Simulation summary

| crystal | space group | system | functional | remark | result |
|---|---|---|---|---|---|
| monoclinic Bi1 In1 S2 | No. 11 | (100) facet, d_slab = 12.5 Å | r2SCAN | - | N(E) within ~0.2 eV of E_F 0.111 states/eV per atom |
| Sc2ZnGa | - | (110) film, about 9 Å thick, with In for the outermost Ga | WC | - | N(E) within ~0.2 eV of E_F 0.907 states/eV per atom |
| tetragonal Fe4 Ru1 V5 | No. 123 | (101) facet, d_slab = 8.5 Å | r2SCAN | doubtful | N(E) within ~0.2 eV of E_F 0.769 states/eV per atom; DOS spin polarization near E_F -10.01 %; maximum spin magnetic moment on a single atom 2.949 μ_B |
| tetragonal Al2 Ca1 Zn2 | No. 129 | - | HSE06 | doubtful | N(E) within ~0.2 eV of E_F 0.273 states/eV per atom |
| tetragonal Al1 Cu1 Ir1 Ru1 | No. 99 | - | LDA | - | N(E) within ~0.2 eV of E_F 0.867 states/eV per atom; average v_F 2.739 10⁵ m/s |
| InSb-IV | No. 63 | (110) facet, d_slab = 13.0 Å | HSE06 | doubtful | N(E) within ~0.2 eV of E_F 0.347 states/eV per atom |
| tetragonal B2 Co1 Fe2 | No. 127 | (101) facet, d_slab = 6.3 Å | HSE06 | - | N(E) within ~0.2 eV of E_F 0.235 states/eV per atom; DOS spin polarization near E_F 9.21 %; maximum spin magnetic moment on a single atom 2.984 μ_B |
| hexagonal Ge1 Hf4 N2 P1 | No. 187 | (11-20) facet, d_slab = 8.2 Å | v2-sregTM | - | N(E) within ~0.2 eV of E_F 0.490 states/eV per atom |
| tetragonal Cu2 Pt2 Y1 | No. 139 | (100) facet, d_slab = 7.5 Å | HSE12s | - | N(E) within ~0.2 eV of E_F 0.216 states/eV per atom |
| ScAuSi | P-6m2 | (11-20) surface, 8.4 Å film | HSE06 | - | N(E) within ~0.2 eV of E_F 0.365 states/eV per atom |
| tetragonal ordered Ta₀.₂Nb₀.₈Mn | No. 123 | - | PBEsol | - | N(E) within ~0.2 eV of E_F 0.320 states/eV per atom; polycrystalline shear modulus in the Voigt-Reuss-Hill approximation 98.93 GPa; VRH Young's modulus 261.4 GPa; stiffness matrix element C11 466.0 GPa; stiffness matrix element C12 132.1 GPa; stiffness matrix element C13 132.6 GPa |
| HfZrAsP | P-6m2 | (11-20) surface, 7.4 Å film | r2SCAN | - | N(E) within ~0.2 eV of E_F 0.588 states/eV per atom |
| cubic B1 Ca2 Rh6 | No. 225 | (111) facet, d_slab = 14.0 Å | r2SCAN | - | N(E) within ~0.2 eV of E_F 0.708 states/eV per atom |
| cubic Au1 Pd1 Sc1 Zn1 | No. 216 | (110) facet, d_slab = 11.3 Å | r²SCAN+D3(BJ) | doubtful: the k-mesh, or the interpolation on it, may be too coarse | N(E) within ~0.2 eV of E_F 0.559 states/eV per atom |
| tetragonal ordered Sr₀.₅Ca₁.₅Zn | No. 99 | (110) facet, d_slab = 10.5 Å | HSE06 | doubtful | N(E) within ~0.2 eV of E_F 0.798 states/eV per atom |
| tetragonal In1 Pt1 Rh1 Sc1 | No. 119 | (100) facet, d_slab = 12.8 Å | HSE06 | - | N(E) within ~0.2 eV of E_F 0.328 states/eV per atom |